{"compound": "Zn2F3I", "space_group": "Cm", "method": "DD-RSH-CAM", "calculated smallest direct gap [eV]": 6.515}
{"compound": "ordered In0.6Ga0.2Al0.2P", "space_group": "R3m", "method": "PBE0+SOC", "calculated smallest direct gap [eV]": 2.184}
{"compound": "POCl", "space_group": "P4/nmm", "method": "RS-DDH", "calculated smallest direct gap [eV]": 2.757}
{"compound": "Na2PtSe2", "space_group": "Cmc21", "system": "+2.4% uniaxial strain along [010]", "method": "evGW@r²SCAN", "calculated smallest direct gap [eV]": 2.911}
{"compound": "IrPSe", "space_group": "P213", "method": "vdW-DF2", "calculated smallest direct gap [eV]": 1.769}
{"compound": "In4Ga3P3As4", "space_group": "R3m", "method": "HSE06 hybrid DFT", "calculated smallest direct gap [eV]": 0.688, "hole mass (harmonic mean over directions) [m_e]": 0.152}
{"compound": "Sn3Se2Te", "space_group": "C2/c", "system": "on the lattice of Pb3Se2Te", "method": "TASK", "calculated smallest direct gap [eV]": 0.555}
{"compound": "InBPSb", "space_group": "R3m", "system": "uniaxial strain ∥ [0001]: -1.5%, transverse dimensions constant", "method": "HSE06 hybrid DFT", "calculated smallest direct gap [eV]": 1.247}